monoclinic Bi₂Sb₂S₃TeSe₂ in Cm by DFT-r2SCAN (remark: doubtful: it includes the strain energy of another functional's geometry) → mixing enthalpy with respect to Cm Bi₂Sb₂S₃Te₃ and Cm Bi₂Sb₂S₃Se₃ 6.214 meV atom⁻¹